First-principles data

| Compound | Symmetry | Case | Method | Remark | Result |
|---|---|---|---|---|---|
| tetragonal ordered InP0.5As0.5 | #115 | under uniaxial strain of -1% in the [001] direction | GW (G₀W₀@PBE) | - | calculated Eg^dir 0.570 eV |
| trigonal HfMoTiO6 | #156 | - | LDA | doubtful | highest spin magnetic moment among all atomic sites 1.043 μ_B |
| tetragonal Ag6ZnIn | #123 | under uniaxial strain of -1.6% in the [100] direction | PET-MAD-S 1.6 (machine-learned potential) | - | volume 17.5 A^3/atom |
| CaMnBi2 | P4/nmm | - | PBE | not the ground state | magnetization M 0.93 μB/atom |
| beta-Si3N4 | P63/m | - | PET-OMAD-S (machine-learned potential) | - | relative energy vs. the Fd-3m polymorph -73.79 meV per atom |
| hexagonal CoNi4Pd5 | #187 | - | EAM (force field) | - | volume 13.3 A^3/atom |
| BiSb3Te6 | - | free-standing 2D crystal | HSE06@PBE | - | calculated Eg^dir 1.269 eV |
| monoclinic ordered ZnGa0.5In1.5O4 | #8 | - | SevenNet-l3i5 (machine-learned potential) | - | K0 145 GPa |